Computed values

compound, case, method, remark, result
the aqueous cleavage of the Al-N bond of Al(OH)2(H2O)-NHAl(OH)2(H2O) (a cluster model of AlN) by HCl, "3 further explicit waters, etchant at 1 mol/L, its parts already together, an alternative to the lowest path found, a path on which the metal first binds the new group", PBE0-D3(BJ)/SMD//B3LYP-D4, "this method missed its lab check; the metal has fewer neighbors than in many solids, so may react far more easily than its film; the metal may hold too few waters; ωB97M-V's barriers on metals are below measured ones; forms with a further bridge, which can be much lower, were left out", ΔG‡ at 25 °C (maximum rise in G from the reactants or any prior minimum) 54.6 kJ/mol
Sn–N bond breaking by HF2⁻(aq) in the SnF3-NHSn(OH)3 cluster model of an oxidized Sn nitride surface, "extra explicit waters: 3, etchant: 1 M, path: new group binds to the metal first", PBE0-D3(BJ)/SMD//B3LYP-D4, "this method missed its lab check; the metal has fewer neighbors than in many solids, so may react far more easily than its film; the metal may hold too few waters; ωB97M-V's barriers on metals are below measured ones; forms with a further bridge, which can be much lower, were left out", ΔG‡ at 25 °C (maximum rise in G from the reactants or any prior minimum) 117.9 kJ/mol; log10 of the pseudo-first-order Eyring rate constant per bond in s⁻¹ at 25 °C and 1 mol/L etchant -7.9
"GeH2(OH)-SiH3 + H2SO5 reaction in water (Ge–Si bond oxidation, cluster model of SiGe)", "extra explicit H2O: 3, etchant: 1 M and preassociated, oxidation: multistep", ωB97M-V/SMD//B3LYP-D4, this method missed its lab check; ωB97M-V's barriers for Ge and SiGe are far above those from measured etch rates, ΔG‡ at 25 °C (maximum rise in G from the reactants or any prior minimum) 82.9 kJ/mol; per-bond log10 TST rate (rate in s⁻¹) for 1 M preassociated etchant at T = 25 °C -1.7
"reaction In(OH)2(H2O)-OIn(OH)2(H2O) + CH3COOH (aq, In-O cleavage, In2O3 cluster model)", "extra explicit waters: 3, etchant: 1 M, path: new group binds to the metal first", r2SCAN-D4/SMD//B3LYP-D4, "this method missed its lab check; the metal has fewer neighbors than in many solids, so may react far more easily than its film; the metal may hold too few waters; ωB97M-V's barriers on metals are below measured ones; forms with a further bridge, which can be much lower, were left out", ΔG‡ at 25 °C (maximum rise in G from the reactants or any prior minimum) 40.2 kJ/mol; log10 of the pseudo-first-order Eyring rate constant per bond in s⁻¹ at 25 °C and 1 mol/L etchant 5.7
aqueous acid attack by H3O⁺ on cluster-modeled Ta2O5 (TaO(OH)2-OTaO(OH)2) with hydrolytic Ta-O bond rupture, "6 extra explicit H2O, [etchant] = 1 M, hydrolysis pathway", LC-ωPBE-D3(BJ)/SMD//B3LYP-D4, "this method missed its lab check; the metal has fewer neighbors than in many solids, so may react far more easily than its film; the metal may hold too few waters; ωB97M-V's barriers on metals are below measured ones; forms with a further bridge, which can be much lower, were left out", ΔG‡ at 25 °C (maximum rise in G from the reactants or any prior minimum) 66.4 kJ/mol; log10 of the pseudo-first-order Eyring rate constant per bond in s⁻¹ at 25 °C and 1 mol/L etchant 1.2
the aqueous cleavage of the Sn-N bond of Sn(OH)3-NHSn(OH)3 (a cluster model of the oxidised surface of a nitride of Sn) by H2O2 (keeping its O-O bond), "3 further explicit waters, etchant at 1 mol/L, a path on which the metal first binds the new group", PBE0-D3(BJ)/SMD//B3LYP-D4, "this method missed its lab check; the metal has fewer neighbors than in many solids, so may react far more easily than its film; the metal may hold too few waters; ωB97M-V's barriers on metals are below measured ones; forms with a further bridge, which can be much lower, were left out", ΔG‡ at 25 °C (maximum rise in G from the reactants or any prior minimum) 64.2 kJ/mol; log10 of the pseudo-first-order Eyring rate constant per bond in s⁻¹ at 25 °C and 1 mol/L etchant 1.5
neutral hydrolysis of the Si–C bond of the SiC or SiCO model cluster Si(OH)3-CH2SiH3 in water, "6 further explicit waters, in pure water, a second alternative to the lowest path found, direct path with no adduct", LC-ωPBE-D3(BJ)/SMD//B3LYP-D4, this method missed its lab check, ΔG‡ at 25 °C (maximum rise in G from the reactants or any prior minimum) 193.0 kJ/mol
aqueous-phase attack of the OH⁻ ion that cleaves the Si–N bond of Si(NH2)2(OH)-NHSiH3 (a cluster representing silicon nitride), "plus 2 explicit H2O, etchant conc. 1 M, proceeding associatively on a path other than the lowest found", ωB97M-V/C-PCM//B3LYP-D4, this method missed its lab check; ωB97M-V's Si-N barriers are far below those from measured etch rates, ΔG‡ at 25 °C (maximum rise in G from the reactants or any prior minimum) 60.6 kJ/mol
wet-etch reaction in which aqueous OH⁻ breaks the Si-Si bond of silicon modeled as a SiF3-SiH(SiH3)2 cluster, "plus 3 explicit H2O, etchant conc. 1 M, proceeding associatively on a path other than the lowest found", PBE0-D3(BJ)/SMD//B3LYP-D4, "this method missed its lab check; rough, as a constrained structure stands in for a saddle", ΔG‡ at 25 °C (maximum rise in G from the reactants or any prior minimum) 51.4 kJ/mol
NH3-promoted hydrolytic cleavage of the Si–O bond of Si(NH2)3-OSiH3 (a cluster representing silicon oxynitride) in water, "with 3 extra explicit water molecules and 1 M etchant, via an associative route", ωB97M-V/SMD//B3LYP-D4, "this method missed its lab check; probably overstates the barrier, as another protonated group would leave first", Gibbs energy of activation at 25 °C taken as the largest increase from the reactants or any preceding minimum on or off the reaction path 73.6 kJ/mol; log10 of the pseudo-first-order Eyring rate constant per bond in s⁻¹ at 25 °C and 1 mol/L etchant -0.1; dilute-limit log k at 25 °C (k = second-order Eyring rate constant per bond in M⁻¹ s⁻¹) 1.9
"aqueous cleavage of the Si-Si bond of SiH-Si at a corner of a ten-atom cage cut from silicon and capped with H, as on a (111) face (a cluster model of silicon) by F⁻ with NH4⁺", "microsolvated by 3 additional H2O, c(preassociated etchant) = 1 mol/L, direct path without an adduct", ωB97M-V/SMD//B3LYP-D4, "this method missed its lab check; rough, as its top isn't a saddle; B3LYP-D4 and ωB97M-V disagree, so the saddle may be misplaced", ΔG‡ at 25 °C (maximum rise in G from the reactants or any prior minimum) 110.2 kJ/mol; per-bond log10 TST rate (rate in s⁻¹) for 1 M preassociated etchant at T = 25 °C -6.5
hydrolysis of Si(OH)3-OSi(CH3)3 at the Si-O bond by H2O in water (cluster model of a silylated oxide or low-k film), "pure water, 3 explicit water molecules added, via the associative pathway", LC-ωPBE-D3(BJ)/SMD//B3LYP-D4, this method missed its lab check, ΔG‡ at 25 °C (maximum rise in G from the reactants or any prior minimum) 98.4 kJ/mol; per-bond log10 TST rate (rate in s⁻¹) in water alone at T = 25 °C -4.4
the aqueous cleavage of the Sn-O bond of Sn(OH)3-OSn(OH)3 (a cluster model of SnO2) by HF2⁻, "6 further explicit waters, etchant at 1 mol/L, an alternative to the lowest path found, a path on which the metal first binds the new group", PBE0-D3(BJ)/SMD//B3LYP-D4, "this method missed its lab check; the metal has fewer neighbors than in many solids, so may react far more easily than its film; the metal may hold too few waters; ωB97M-V's barriers on metals are below measured ones; forms with a further bridge, which can be much lower, were left out", ΔG‡ at 25 °C (maximum rise in G from the reactants or any prior minimum) 60.0 kJ/mol
the aqueous cleavage of the Si-O bond of Si(GeH3)3-OH (a cluster model of SiGe) by water (helped by H3PO4), "3 further explicit waters, etchant at 1 mol/L, an alternative to the lowest path found, direct path with no adduct", r2SCAN-D4/SMD//B3LYP-D4, this method missed its lab check, ΔG‡ at 25 °C (maximum rise in G from the reactants or any prior minimum) 85.0 kJ/mol
"B(OH)2-OSi(OH)3 + HF2⁻ reaction in water (B–O cleavage, borosilicate glass cluster model)", "with 2 extra explicit water molecules and 1 M etchant, via an associative route", ωB97M-V/SMD//B3LYP-D4, this method missed its lab check, ΔG‡ at 25 °C (maximum rise in G from the reactants or any prior minimum) 44.7 kJ/mol; log10 of the pseudo-first-order Eyring rate constant per bond in s⁻¹ at 25 °C and 1 mol/L etchant 5.0; dilute-limit log k at 25 °C (k = second-order Eyring rate constant per bond in M⁻¹ s⁻¹) 5.0
HF-induced splitting of NbO(OH)2-ONbO(OH)2 (Nb2O5 model cluster) at its Nb–O bond with H3O⁺ as co-reactant under aqueous conditions, "microsolvated by 3 additional H2O, c(preassociated etchant) = 1 mol/L, entering ligand first adds to the metal center", r2SCAN-D4/SMD//B3LYP-D4, "this method missed its lab check; the metal has fewer neighbors than in many solids, so may react far more easily than its film; the metal may hold too few waters; ωB97M-V's barriers on metals are below measured ones; forms with a further bridge, which can be much lower, were left out", ΔG‡ at 25 °C (maximum rise in G from the reactants or any prior minimum) 38.7 kJ/mol; per-bond log10 TST rate (rate in s⁻¹) for 1 M preassociated etchant at T = 25 °C 6.0
reaction of the HF2⁻ anion with Zr(OH)3–OZr(OH)3 (model compound for ZrO2) that cleaves the Zr–O linkage in water, "+6 explicit H₂O, c(etchant) = 1 mol/L, metal first coordinates the entering group, alternative to the most favorable path found", LC-ωPBE-D3(BJ)/SMD//B3LYP-D4, "this method missed its lab check; the metal has fewer neighbors than in many solids, so may react far more easily than its film; the metal may hold too few waters; ωB97M-V's barriers on metals are below measured ones; forms with a further bridge, which can be much lower, were left out", ΔG‡ at 25 °C (maximum rise in G from the reactants or any prior minimum) 59.6 kJ/mol
"SiH3-H Si-H oxidation by H2O2 with NH3, aqueous", "3 extra explicit water molecules, etchant 1 M with components pre-complexed, non-lowest alternative, concerted one-step oxidation", ωB97M-V/SMD//B3LYP-D4, this method missed its lab check, ΔG‡ at 25 °C (maximum rise in G from the reactants or any prior minimum) 118.2 kJ/mol
aqueous cleavage of the Si-H bond of SiH(NH2)2-H (a cluster model of hydrogen-rich nitride or polysilazane) by F⁻, "with 3 extra explicit water molecules and 1 M etchant, via an associative route", DLPNO-CCSD(T)/CBS//B3LYP-D4 plus ωB97M-V/SMD solvation, this method missed its lab check, ΔG‡ at 25 °C (maximum rise in G from the reactants or any prior minimum) 95.0 kJ/mol; log10 of the pseudo-first-order Eyring rate constant per bond in s⁻¹ at 25 °C and 1 mol/L etchant -3.8
aqueous acid attack by H3O⁺ on cluster-modeled InN (In(NH2)2(NH3)-NHIn(NH2)2(NH3)) with hydrolytic In-N bond rupture, "3 extra explicit H2O, [etchant] = 1 M, hydrolysis pathway", ωB97M-V/C-PCM//B3LYP-D4, "this method missed its lab check; the metal has fewer neighbors than in many solids, so may react far more easily than its film; the metal may hold too few waters; ωB97M-V's barriers on metals are below measured ones; forms with a further bridge, which can be much lower, were left out", ΔG‡ at 25 °C (maximum rise in G from the reactants or any prior minimum) 76.1 kJ/mol; log10 of the pseudo-first-order Eyring rate constant per bond in s⁻¹ at 25 °C and 1 mol/L etchant -0.5
"Ga(OH)2(H2O)-AsH2 + H2O2 reaction in water (Ga–As bond oxidation, cluster model of GaAs)", "microsolvated by 3 additional waters, etchant at 1 mol L⁻¹, alternative to the lowest-energy path found, oxidation in a single step", ωB97M-V/C-PCM//B3LYP-D4, "this method missed its lab check; probably too high, as this functional overestimates saddles with a long O-O bond; the metal has fewer neighbors than in many solids, so may react far more easily than its film; the metal may hold too few waters; ωB97M-V's barriers on metals are below measured ones", ΔG‡ at 25 °C (maximum rise in G from the reactants or any prior minimum) 121.9 kJ/mol
Mo–N bond breaking by OH⁻(aq) in the MoO2(OH)-NHMoO2OH cluster model of an oxidized Mo nitride surface, "3 extra explicit H2O, [etchant] = 1 M, hydrolysis pathway", ωB97M-V/C-PCM//B3LYP-D4, "this method missed its lab check; the metal has fewer neighbors than in many solids, so may react far more easily than its film; the metal may hold too few waters; ωB97M-V's barriers on metals are below measured ones; forms with a further bridge, which can be much lower, were left out", ΔG‡ at 25 °C (maximum rise in G from the reactants or any prior minimum) 0.0 kJ/mol; log10 of the pseudo-first-order Eyring rate constant per bond in s⁻¹ at 25 °C and 1 mol/L etchant 12.8
the aqueous oxidation of the Si-Si bond of SiH(NH2)2-SiH3 (a cluster model of silicon-rich nitride) by H2O2, "3 further explicit waters, etchant at 1 mol/L, an alternative to the lowest path found, multistep oxidation", LC-ωPBE-D3(BJ)/SMD//B3LYP-D4, this method missed its lab check, ΔG‡ at 25 °C (maximum rise in G from the reactants or any prior minimum) 65.0 kJ/mol
Si–Si cleavage step in silicon wet etching by aqueous HF with H3O⁺ (cluster model Si(SiH3)3-SiH3), "microsolvated by 3 additional H2O, c(preassociated etchant) = 1 mol/L, direct path without an adduct", ωB97M-V/SMD//B3LYP-D4, this method missed its lab check, ΔG‡ at 25 °C (maximum rise in G from the reactants or any prior minimum) 170.5 kJ/mol; per-bond log10 TST rate (rate in s⁻¹) for 1 M preassociated etchant at T = 25 °C -17.1